Simulation summary

* amorphous InGaZnO₄ quenched at 270 K/ps, O atom (bonded to 2 In and 1 Ga; 2.07 Å from the defect) at interstitial H (charge +1; as a hydroxyl; nearest metals In at 2.7 Å, Zn at 2.8 Å, In at 2.8 Å, In at 3.1 Å and In at 3.1 Å): r2SCAN (remark: not checked against measurements; a learned potential made the glass; includes a lasting rearrangement of the glass; without the cell's charged background, about 0.2 eV higher per unit of positive charge; with the core hole its sign may differ) initial-state oxygen 1s core-electron binding energy minus its mean value in the film without defects 0.50 eV, initial-state O 1s core-level binding energy shift relative to the same atom in the defect-free structure 0.27 eV